Calculations on Sc2Mg2CuAuZn2 (space group P-4m2) with DFT (r2SCAN) yield an incompressibility of 85 GPa.

With DFT (r2SCAN), we obtain for CaMgAuAl (space group Cmc2₁) an incompressibility of 58 GPa.

With DFT (r2SCAN), we obtain for Mg₅Rh₄Ga₂ (space group P1̄) an incompressibility of 108 GPa.

Calculations on C₁₀H₂₁Br₂N₃ (space group P2₁) with r²SCAN+rVV10 yield an incompressibility of 11 GPa.